Computed values

Q: What does r2SCAN+SOC give for electrons in Ag2PbO2 [C2/c]?
A: The S (900 K, doping 1e+18 cm⁻³) is -580 μV K⁻¹, the S (900 K, doping 1e+19 cm⁻³) is -383 μV K⁻¹, the S (900 K, doping 1e+20 cm⁻³) is -200 μV K⁻¹ and the S (900 K, doping 1e+21 cm⁻³) is -99 μV K⁻¹.

Task: estimate the HSE06+SOC result for holes in SeS [P1].
Answer: S (900 K, doping 1e+18 cm⁻³) 704 μV K⁻¹, S (900 K, doping 1e+19 cm⁻³) 505 μV K⁻¹, S (900 K, doping 1e+20 cm⁻³) 309 μV K⁻¹ and S (900 K, doping 1e+21 cm⁻³) 127 μV K⁻¹

Q: What does HSE06+SOC give for electron transport in In2Te2S [C2/m, #12]?
A: The S (900 K, doping 1e+18 cm⁻³) is -632 μV K⁻¹, the S (900 K, doping 1e+19 cm⁻³) is -435 μV K⁻¹, the S (900 K, doping 1e+20 cm⁻³) is -248 μV K⁻¹ and the S (900 K, doping 1e+21 cm⁻³) is -100 μV K⁻¹.

Task: estimate the HSE06+SOC result for electrons in K3VO(CO3)(O2)2 [Cm] (remark: The electrons are so heavy that they may hop rather than move in bands, which the calculation assumes).
Answer: S (900 K, doping 1e+18 cm⁻³) -791 μV K⁻¹, S (900 K, doping 1e+19 cm⁻³) -592 μV K⁻¹, S (900 K, doping 1e+20 cm⁻³) -393 μV K⁻¹ and S (900 K, doping 1e+21 cm⁻³) -189 μV K⁻¹

Q: What does r2SCAN+SOC give for p-type carriers in CuAlSeS [Cc, #9]?
A: The S (900 K, doping 1e+18 cm⁻³) is 751 μV K⁻¹, the S (900 K, doping 1e+19 cm⁻³) is 553 μV K⁻¹, the S (900 K, doping 1e+20 cm⁻³) is 360 μV K⁻¹ and the S (900 K, doping 1e+21 cm⁻³) is 194 μV K⁻¹.

Task: estimate the r2SCAN+SOC result for electron transport in AgInHfS4 [Imma, #74] (remark: The undoped crystal's own electrons and holes change the coefficient by 10 μV/K or more up to 10¹⁸ per cm³ at 900 K, and the second set's often at heavier doping and lower temperature too. Those values hang on the gap, and on giving electrons and holes the same relaxation time. r2SCAN usually makes a gap too narrow. HSE06 gives these bands a gap of 1.55 eV).
Answer: S (900 K, doping 1e+18 cm⁻³) -510 μV K⁻¹, S (900 K, doping 1e+19 cm⁻³) -350 μV K⁻¹, S (900 K, doping 1e+20 cm⁻³) -181 μV K⁻¹ and S (900 K, doping 1e+21 cm⁻³) -100 μV K⁻¹

Q: What does HSE06+SOC give for p-type carriers in AgMgGaTe3 [Cm, #8]?
A: The S (900 K, doping 1e+18 cm⁻³) is 582 μV K⁻¹, the S (900 K, doping 1e+19 cm⁻³) is 435 μV K⁻¹, the S (900 K, doping 1e+20 cm⁻³) is 241 μV K⁻¹ and the S (900 K, doping 1e+21 cm⁻³) is 73 μV K⁻¹.

Q: What does HSE06+SOC give for electron transport in TeO2 [Ima2, #46]?
A: The S (900 K, doping 1e+18 cm⁻³) is -700 μV K⁻¹, the S (900 K, doping 1e+19 cm⁻³) is -502 μV K⁻¹, the S (900 K, doping 1e+20 cm⁻³) is -305 μV K⁻¹ and the S (900 K, doping 1e+21 cm⁻³) is -127 μV K⁻¹.